First-principles data

silicon, interstitial Au atom, charge 0, spin 1/2, about Td symmetry, nucleus: Si with 4 Si at 2.34 to 2.35 Å, 4.83 Å from the atom with the most spin, mean of 4 alike; PBEsol on HSE06 geometries (remark: this charge is never the stable one; probably depends on the cell's size); net spin within the atom's Voronoi cell 0.032 electrons
amorphous In-Ga-Zn oxide (In:Ga:Zn = 2:1:2), O atom (bonded to 2 In and 1 Zn; 3.95 Å from the defect) at an O vacancy holding two H (charge +2; as one H on metal and a hydroxyl; the missing O was bonded to 1 In, 1 Ga and 2 Zn; nearest metals Zn at 1.8 Å, Zn at 2.0 Å, Ga at 2.2 Å, In at 2.9 Å and Zn at 3.3 Å); DFT-r2SCAN (remark: not checked against measurements; a learned potential made the glass; without the cell's charged background, about 0.2 eV higher per unit of positive charge; with the core hole its sign may differ); initial-state contribution to the O 1s binding energy shift from the average over O atoms in the defect-free film -0.56 eV; defect-induced initial-state shift in the O 1s binding energy of the same atom 0.26 eV
beta-gallium(III) oxide in C2/m, Ni substitutional on Ga, energetically preferred configuration in each charge state; DFT-r2SCAN (remark: not checked against measurements); min eig(Pij), elastic dipole tensor, q = +1, EF − E_VBM = 0 (positive for expansion) -6.3 eV; intermediate principal component of the defect elastic dipole in charge state +1, Fermi energy at the valence-band maximum, positive for a defect that expands the host -5.5 eV; maximum principal elastic dipole, charge +1, EF − E_VBM = 0 (positive for expansion) -4.3 eV
the reaction CHCNCH* → CHNC* + CH* on Ir(111); harmonic transition-state theory on rev-vdW-DF2 (remark: this method missed its lab check on barriers); log10(kf/s⁻¹) at 200 °C 1.1; log10(kf/s⁻¹) at 300 °C 3.2; log10(kf/s⁻¹) at 400 °C 4.7; log10 of the site-normalized backward rate constant in s⁻¹ at unit coverages, 300 °C 2.7